Calculated properties

Formula & Space group & Method & Effective mass of electrons [m_e] \\
\hline
Mg2MnI6 & C2/m & HSE06 hybrid DFT & 0.89 \\
Ag₄Au₄Se₃S & Cm & optB86b-vdW & 0.17 \\
Sb₂Te₅ & Fdd2 & rev-vdW-DF2 & 0.62 \\
SnPb2S2I2 & C2/m & r²SCAN+SOC & 0.36 \\
AlIn3O6 & R3 & HLE16 & 0.28 \\
NaSbSSe & R3m & LMBJ & 0.28 \\
BaSr5Si2O10 & Fmm2 & optB88-vdW & 0.43 \\
ScGeTe₃ & P3̄1m & r²SCAN+rVV10 & 0.50 \\